Computed values

Compound & System & Theory & Remark & Result \\
\hline
clean ruthenium (0001) surface & reaction Ru(acac)2(CO)2 → Ru(acac)2(CO)* + CO* (Ru(acac)2(CO)2 = bis(acetylacetonato)dicarbonylruthenium) at a full inhibitor layer of aniline (bound by aniline → C6H6N* + ½ H2; 1.9 per nm²), A = 1.57 nm² per cell & r2SCAN+rVV10 & - & Bader net atomic charge of the reacting C at the saddle point 0.67 e \\
amorphous HfO2 with 6.7 OH per nm² & reaction O-H* + HfCp2Me2 → O-Hf(C5H5)2Me* + CH4 (HfCp2Me2 = bis(cyclopentadienyl)dimethylhafnium) at a full inhibitor layer of trimethoxy(propyl)silane (bound by Si(nPr)(OMe)3 + H* → SiC5H13O2* + CH4O; 2.5 per nm²), less one molecule per cell,, 1.19 nm² cell & optB88-vdW//r2SCAN+rVV10 & not checked against measurements; one patch of a glass that a learned potential made & energy of the transition state with respect to the separated reactants 0.12 eV; E_TS − E_IS, with the adsorbed state as initial state (IS) 1.39 eV; ΔE_TS, inhibited minus uninhibited surface, each at its best site 0.58 eV; reaction energy from the separated reactants to the adsorbed products -1.93 eV; overall energy change of reaction from isolated reactants to isolated products -2.02 eV \\